crystal	case	theory	remark	result
bare Cu(111)	reaction C6H13S* + H2O → HexSH + OH* at a full inhibitor layer of hexanethiol (bound by HexSH → C6H13S* + ½ H2; 6.1 per nm²), 1.48 nm² cell, gas at 10 Pa	transition-state theory on optB88-vdW//r2SCAN+rVV10	r2SCAN+rVV10 missed its lab check on layers' densities and losses; a higher saddle may lie on the way	log10 of the rate constant of the reverse reaction in s⁻¹ at 250 °C 12.8; lg of the reactive collision probability at the surface at 250 °C -15.4
hydroxylated monoclinic ZrO₂(1̄11) facet bearing 4.5 bridging OH groups per square nanometer	reaction [C4H10O3P]H* + Hf(NMe2)4 → [C4H10O3P]Hf(NMe2)3* + HNMe2 (Hf(NMe2)4 = tetrakis(dimethylamido)hafnium) at a full inhibitor layer of butylphosphonic acid (bound by BuPO3H2 + OH* → PC4H10O3* + H2O; 4.5 per nm²), less one molecule per cell,, supercell area 1.33 nm², p_gas = 10 Pa	transition-state theory on rev-vdW-DF2//r2SCAN+rVV10	not checked against measurements; a chelated product may be lower; from a constrained structure, not a true saddle; the reference layer relaxed to a lower form; the top may be a constrained point on the way into the layer; with estimated vibrations	log10 of the rate constant of the reverse reaction in s⁻¹ at 250 °C 3.6
clean TiN (100) facet	reaction [C6H18NSi2]* + MoO2Cl2 → Cl* + [C6H18NSi2]MoO2Cl* at a full inhibitor layer of hexamethyldisilazane (bound by SiMe3(NHSiMe3) → Si2C6H18N* + ½ H2; 1.7 per nm²), supercell area 1.78 nm², p_gas = 10 Pa	transition-state theory on optB88-vdW//r2SCAN+rVV10	not checked against measurements; a lower path may exist; from a constrained structure, not a true saddle; in the adsorbed product the ligand only bridges to the surface; its electronic state is in doubt; the top may be a constrained point on the way into the layer; with estimated vibrations	log10 of the rate constant of the reverse reaction in s⁻¹ at 400 °C -3.5
bare C54 TiSi₂(001) surface	reaction MoO2Cl2 → MoO2Cl* + Cl* at a full inhibitor layer of acetylacetone (enol) (bound by Hacac → C5H7O2* + H*; 2.6 per nm²), supercell area 1.57 nm², p_gas = 10 Pa	transition-state theory on optB88-vdW//r2SCAN+rVV10	not checked against measurements; from a constrained structure, not a true saddle; other bonds change too; the inhibitors move aside, over an unknown barrier; the slab has a lower form; the top may be a constrained point on the way into the layer; with estimated vibrations	log10 of the rate constant of the reverse reaction in s⁻¹ at 400 °C 8.1
amorphous Al₂O₃ with 7.2 OH/nm²	reaction O-H* + CoCp(CO)2 → O-Co(CO)2* + CpH (CoCp(CO)2 = dicarbonyl(cyclopentadienyl)cobalt), supercell area 1.11 nm², p_gas = 10 Pa	transition-state theory on HSE06-D3(BJ)//r2SCAN+rVV10	r2SCAN+rVV10 missed its lab check on sticking probabilities; one patch of a glass that a learned potential made; the slab has a lower form	log10 of the rate constant of the reverse reaction in s⁻¹ at 250 °C 7.8; lg of the reactive collision probability at the surface at 250 °C -11.6
clean (0001) surface of ruthenium	reaction RuO4 → RuO3* + O* at a full inhibitor layer of acetylacetone (enol) (bound by Hacac → C5H7O2* + ½ H2; 2.5 per nm²), less one molecule per cell,, supercell area 1.57 nm², p_gas = 10 Pa	transition-state theory on optB88-vdW//r2SCAN+rVV10	not checked against measurements; other bonds change too; with estimated vibrations	log10 of the rate constant of the reverse reaction in s⁻¹ at 250 °C 2.8
amorphous HfO2 with 6.7 OH per nm²	reaction FC6H4NH2 → FC6H4NH2* (which only swaps a proton with the surface), 1.19 nm² cell, gas at 10 Pa	transition-state theory on r2SCAN+rVV10	this method missed its lab check on sticking probabilities; a lower path may exist; one patch of a glass that a learned potential made; other bonds change too; the saddle may be that of another motion; the step only swaps a proton, and leaves the molecule whole	log10 of the rate constant of the reverse reaction in s⁻¹ at 250 °C 2.2
methylated amorphous SiO2 (a model of SiOCH), with 2.8 Si-CH3 and 1.4 OH per nm², carrying the product of O-H* + Ru(C6H6)(chd) → O-Ru(C6H6)(chd·H)*	reaction Ru(C6H6)(chd·H)* + H2 → Ru(chd·H)(H2)* + C6H6 (with further changes of bonds), supercell area 1.45 nm², p_gas = 10 Pa	transition-state theory on r2SCAN+rVV10	not checked against measurements; a lower path may exist; one patch of a glass that a learned potential made; other bonds change too; the slab may have a lower form	log10 of the rate constant of the reverse reaction in s⁻¹ at 250 °C 8.4
clean (110) surface of molybdenum	reaction Mo(NtBu)2(NMe2)2 → Mo(NtBu)2(NMe2)* + NMe2* (Mo(NtBu)2(NMe2)2 = bis(tert-butylimido)bis(dimethylamido)molybdenum) at a full inhibitor layer of pyridine (bound by pyridine → C5H4N* + ½ H2; 4.6 per nm²), less one molecule per cell,, supercell area 1.54 nm², p_gas = 10 Pa	transition-state theory on rev-vdW-DF2//r2SCAN+rVV10	not checked against measurements; from a constrained structure, not a true saddle; the top may be a constrained point on the way into the layer; with estimated vibrations	log10 of the rate constant of the reverse reaction in s⁻¹ at 250 °C -1.9; lg of the reactive collision probability at the surface at 250 °C -25.9
amorphous Si₂N₂O slab bearing NH₂ (1.7 nm⁻²), OH (3.4 nm⁻²) and NH (3.4 nm⁻²)	reaction O-H* + Hf(NMe2)4 → O-Hf(NMe2)3* + HNMe2 (with further changes of bonds; Hf(NMe2)4 = tetrakis(dimethylamido)hafnium), supercell area 1.18 nm², p_gas = 10 Pa	transition-state theory on rev-vdW-DF2//r2SCAN+rVV10	this method missed its lab check on sticking probabilities; its edge-sharing tetrahedra may be unusually reactive; one patch of a glass that a learned potential made; other bonds change too; the slab has a lower form; with estimated vibrations	log10 of the rate constant of the reverse reaction in s⁻¹ at 250 °C 5.4
non-crystalline Si₃N₄ with 4.3 surface NH₂ and 4.3 surface NH per square nanometer	reaction N-H* + MoCl5 → N-MoCl4* + HCl, supercell area 1.16 nm², p_gas = 10 Pa	transition-state theory on rev-vdW-DF2//r2SCAN+rVV10	this method missed its lab check on sticking probabilities; its edge-sharing tetrahedra may be unusually reactive; one patch of a glass that a learned potential made; the adsorbed by-product has given its proton to another atom; the slab has a lower form	log10 of the rate constant of the reverse reaction in s⁻¹ at 250 °C 11.2
bare W(110)	reaction Hf(MeCp)2Me(OMe) → C14H19HfO* + H* (by C-H scission; Hf(MeCp)2Me(OMe) = methoxo(methyl)bis(methylcyclopentadienyl)hafnium) at a full inhibitor layer of ethanol (bound by EtOH → C2H5O* + ½ H2; 6.7 per nm²), less one molecule per cell,, 1.48 nm² cell, gas at 10 Pa	transition-state theory on r2SCAN+rVV10	not checked against measurements; a product has no bond to the surface, and might desorb; the reference layer relaxed to a lower form; with estimated vibrations	log10 of the rate constant of the reverse reaction in s⁻¹ at 250 °C 3.1